DFT results

Task: estimate the SevenNet-l3i5 (machine-learned potential) result for Au2 Pd1 Sn4 [R3̄m, no. 166].
Answer: C44 9.13 GPa, polycrystalline Poisson's ratio ν (Hill average) 0.439, longitudinal sound velocity v_l (polycrystalline) 2.954 km/s, shear sound speed (polycrystalline) 0.972 km/s and Debye temperature derived from elastic moduli 114.5 K

Q: What does HSE06 give for Co2 Li1 Si1 [Fm3̄m, no. 225]?
A: The C44 is 154.5 GPa, the polycrystalline Poisson's ratio ν (Hill average) is 0.202, the longitudinal sound velocity v_l (polycrystalline) is 7.784 km/s, the shear sound speed (polycrystalline) is 4.759 km/s and the Debye temperature derived from elastic moduli is 732.6 K.

Q: What does SevenNet-l3i5 (machine-learned potential) give for TiMnPd6 [P4/mmm] (at 10 GPa)?
A: The C44 is 98.28 GPa, the polycrystalline Poisson's ratio ν (Hill average) is 0.345, the longitudinal sound velocity v_l (polycrystalline) is 5.464 km/s, the shear sound speed (polycrystalline) is 2.656 km/s and the Debye temperature derived from elastic moduli is 364.8 K.

Task: estimate the MACE-MPA-0 (machine-learned potential) result for As2 Ga6 In1 P5 [R3m, no. 160].
Answer: C44 31.92 GPa, polycrystalline Poisson's ratio ν (Hill average) 0.285, H_V (empirical estimate) 5.515 GPa, longitudinal sound velocity v_l (polycrystalline) 5.235 km/s, shear sound speed (polycrystalline) 2.872 km/s and Debye temperature derived from elastic moduli 337.9 K

Q: What does PET-OMat-S (machine-learned potential) give for Cu4 Ga4 Hf1 Pd4 Ti2 Zr1 [I4̄2m, no. 121]?
A: The C44 is 41.56 GPa and the polycrystalline Poisson's ratio ν (Hill average) is 0.428.

Task: estimate the MACE-MPA-0 (machine-learned potential) result for In1 N3 Ti4 [P6₃/mmc, no. 194].
Answer: C44 106.9 GPa, polycrystalline Poisson's ratio ν (Hill average) 0.257, longitudinal sound velocity v_l (polycrystalline) 7.586 km/s, shear sound speed (polycrystalline) 4.337 km/s and Debye temperature derived from elastic moduli 626.5 K

Task: estimate the HSE06 result for C15 HfFe₂.
Answer: C44 99.32 GPa, largest local magnetic moment (spin contribution) 2.890 μB, polycrystalline Poisson's ratio ν (Hill average) 0.232, longitudinal sound velocity v_l (polycrystalline) 5.063 km/s, shear sound speed (polycrystalline) 2.991 km/s and Debye temperature derived from elastic moduli 398.0 K

Q: What does PET-OMat-S (machine-learned potential) give for Au2 Sn3 [P6₃/mmc, no. 194]?
A: The C44 is 9.83 GPa, the polycrystalline Poisson's ratio ν (Hill average) is 0.434, the longitudinal sound velocity v_l (polycrystalline) is 2.761 km/s, the shear sound speed (polycrystalline) is 0.941 km/s and the Debye temperature derived from elastic moduli is 108.8 K.

Q: What does MACE-MPA-0 (machine-learned potential) give for Co1 Ga4 Mn3 [P4/mmm, no. 123]?
A: The C44 is 85.61 GPa, the polycrystalline Poisson's ratio ν (Hill average) is 0.291, the longitudinal sound velocity v_l (polycrystalline) is 5.098 km/s, the shear sound speed (polycrystalline) is 2.767 km/s and the Debye temperature derived from elastic moduli is 387.4 K.

Q: What does EAM (force field) give for Al5 Pd2 Pt1 [I4/mmm, no. 139] (lattice parameters set to Al₅PtNi₂ values)?
A: The C44 is 71.50 GPa, the polycrystalline Poisson's ratio ν (Hill average) is 0.360, the longitudinal sound velocity v_l (polycrystalline) is 5.657 km/s, the shear sound speed (polycrystalline) is 2.649 km/s and the Debye temperature derived from elastic moduli is 362.9 K.

Task: estimate the SevenNet-0 (machine-learned potential) result for Ag1 Sb1 Zn1 [P6₃mc, no. 186] (remark: doubtful: it relaxed to a cell whose proportions differ from the given one's by over 8%).
Answer: C44 10.46 GPa, polycrystalline Poisson's ratio ν (Hill average) 0.423, longitudinal sound velocity v_l (polycrystalline) 3.042 km/s, shear sound speed (polycrystalline) 1.113 km/s and Debye temperature derived from elastic moduli 132.6 K

Q: What does PET-OMat-S (machine-learned potential) give for Ni2 Np1 [R3̄m, no. 166] (remark: doubtful: it relaxed to a cell whose proportions differ from the given one's by over 8%)?
A: The C44 is 39.73 GPa, the polycrystalline Poisson's ratio ν (Hill average) is 0.360, the longitudinal sound velocity v_l (polycrystalline) is 3.808 km/s, the shear sound speed (polycrystalline) is 1.783 km/s and the Debye temperature derived from elastic moduli is 245.5 K.

Q: What does SevenNet-0 (machine-learned potential) give for Ni2 Ru1 Sc4 Zn1 [R3̄m, no. 166]?
A: The C44 is 20.60 GPa, the polycrystalline Poisson's ratio ν (Hill average) is 0.404, the longitudinal sound velocity v_l (polycrystalline) is 4.421 km/s, the shear sound speed (polycrystalline) is 1.777 km/s and the Debye temperature derived from elastic moduli is 233.6 K.

Task: estimate the PET-MAD-S 1.6 (machine-learned potential) result for Hf1 Pb1 Sc1 [P4/nmm, no. 129].
Answer: C44 25.48 GPa, polycrystalline Poisson's ratio ν (Hill average) 0.293, longitudinal sound velocity v_l (polycrystalline) 3.477 km/s, shear sound speed (polycrystalline) 1.881 km/s and Debye temperature derived from elastic moduli 216.6 K

Task: estimate the PET-OMat-S (machine-learned potential) result for Nb4CoNi3Ge4 [I-42m].
Answer: C44 82.29 GPa, polycrystalline Poisson's ratio ν (Hill average) 0.299, longitudinal sound velocity v_l (polycrystalline) 5.910 km/s, shear sound speed (polycrystalline) 3.166 km/s and Debye temperature derived from elastic moduli 431.5 K

Q: What does PET-OMAD-S (machine-learned potential) give for RbAgC2 [P42/mmc]?
A: The C44 is 1.65 GPa and the polycrystalline Poisson's ratio ν (Hill average) is 0.302.